At the rSCAN level, tungsten molybdenum iridium oxide (WMoIrO9) (P4mm) shows a volume per atom of 13.4 Å³ per atom.
According to DFT-PBEsol, a free-standing 2D crystal of SnSeTe (remark: doubtful) has an electron work function of 4.96 eV.